formula & symmetry & method & ΔH$_{f}$ [eV atom⁻¹] \\
\hline
LiGaZrSn$_{2}$Ta$_{2}$O$_{13}$ & P2$_{1}$, No. 4 & HSE06 hybrid DFT & -2.45 \\